Calculated properties

Ta7In (Cmmm, No. 65) by PET-OMat-S (machine-learned potential) → energy of formation 0.02 eV per atom
C52H46O4 (P-1, No. 2), at 3 gigapascals by r2SCAN+D3(BJ) → theoretical band gap 1.85 eV